Q: What does MACE-MPA-0 (machine-learned potential) give for Nb4ZnPbC2 (space group P-6m2)?
A: The energy of formation is -0.3 eV per atom.

Task: estimate the PET-OMAD-S (machine-learned potential) result for PdCuAl2 (space group P-3m1).
Answer: elastic constant C11 82.99 GPa, elastic constant C12 124.1 GPa, elastic constant C13 93.53 GPa, elastic constant C33 184.9 GPa and elastic constant C44 59.11 GPa

Q: What does DFT (LDA) give for zirconium ditelluride (space group P-3m1) (+0.75% equibiaxial strain in (0001))?
A: The lowest optical phonon at the zone centre (negative if imaginary) is 103.9 cm⁻¹.

Task: estimate the DFT (LDA) result for ordered BaHf0.5Zr0.5O3 (space group P4/mmm) (remark: doubtful: it includes the strain energy of another functional's geometry).
Answer: energy of formation -3.7 eV per atom

Q: What does DFT-PBEsol give for TlFe3Te3 (space group P63/m)?
A: The net moment is 0.9 μB per atom.

Q: What does DFT-PBE give for L12 PtFe3 (-1% equibiaxial strain in (001))?
A: The lowest optical phonon at the zone centre (negative if imaginary) is 127.2 cm⁻¹.

Task: estimate the SevenNet-l3i5 (machine-learned potential) result for Ti2LaKO6 (space group Amm2) (remark: without LO-TO splitting).
Answer: top optical phonon 715 cm⁻¹

Q: What does DFT-PBEsol give for ordered Sb2SeS0.5Te1.5 (space group Cm) (+4.5% equibiaxial strain in (010)) (remark: doubtful: the average over energy may be far from the value at the Fermi level itself, and can even change the other way)?
A: The density of states within about 0.2 eV of the Fermi level is 0.168 states/eV per atom.

Task: estimate the SevenNet-l3i5 (machine-learned potential) result for BaTiTe3 (space group P63/mmc).
Answer: energy of formation -1.1 eV per atom

Q: What does PBEsol+D3(BJ) give for a nanosheet of gallium telluride (uniaxial ΔL/L0 = +3% along the in-plane direction orthogonal to a shortest lattice vector)?
A: The lowest optical phonon at the zone centre (negative if imaginary) is 38.59 cm⁻¹.

Task: estimate the DFT-PBEsol result for ordered Hf0.5Zr0.5Si (space group P21/c).
Answer: density 7.969 g/cm³, mean distance to the nearest neighbour 2.576 Å, lattice constant a 6.452 Å, lattice constant b 6.883 Å, lattice constant c 6.452 Å and β of the conventional cell 108.6 °

Q: What does DFT-PBEsol give for V3TiO8 (space group P2/m)?
A: The density of states within about 0.4 eV of the Fermi level is 0.458 states/eV per atom, the spin polarisation near the Fermi level is 79.95 % and the largest spin moment on one atom is 1.132 μB.